Computed values

HSE06 ΔSCF on r2SCAN+rVV10 geometries predicts that an F atom (in C4F5; bonded to C; F-C 1.30 Å) of reacted hexafluorobutadiene (split into C5H3F5 (with CH3 from the slab, with no bond to the surface) and F (on Si)) on a-SiO$_2$ (4.1 Si-CH$_3$/nm²) (surface concentration Γ = 0.69 nm⁻²) (remark: not checked against measurements; one small patch, and a learned potential made the glass; other products may be lower) has a F 1s XPS peak shift on the binding-energy scale (zero at F bonded to C in gas-phase C$_4$F$_6$, with its heavy neighbor 1.35 Å away) of -0.11 eV.